Calculated properties

Formula; Space group; Theory; Remark; Result
monoclinic O5 Ti2 V1; C2/c, monoclinic; r2SCAN+U, with PBEsol+U's ε∞; -; "highest vibration at Γ, with the longitudinal shift 773 cm⁻¹; largest principal refractive index 3.87"
monoclinic Al1 Au3 Mn1; P21/m, monoclinic; r²SCAN; -; "largest atomic moment 4.14 μB; magnetisation 0.00 T; size of the spin polarisation at Fermi level 0.00 %; lead of parallel spins over the best other order -16 meV per magnetic atom"
CuHg2AlSe4; I-4; HSE06; -; lattice thermal conductivity in its best direction at 300 K by the Boltzmann equation in HSE06 1.09 W/(m K)
orthorhombic Au5 Pm2; Ibam, orthorhombic; r²SCAN; 4f levels left out; calculated band gap 0.00 eV